## wurtzite Ga0.75Sc0.25N with Gd on 16.7% of the cation sites, stress-free, one quasi-random Ga28Sc12Gd8N48 cell
HSE results
remark: not checked against measurements
piezoelectrically stiffened longitudinal sound velocity along the c axis: 6.26 km/s